DFT results

LiTlO2 (Pmc2_1); a search for the first decomposition (r²SCAN), in part estimated by learned potentials; reaction energy for O2 evolution: 1.78 eV per molecule; mass loss as O2 in the first decomposition step: 3.9 %
calcium chromate (I4_1/amd), species: O2, start: crystal; a search for the first decomposition (PBE), in part estimated by learned potentials; reaction energy for O2 evolution: 4.52 eV per molecule; mass loss as O2 in the first decomposition step: 15.4 %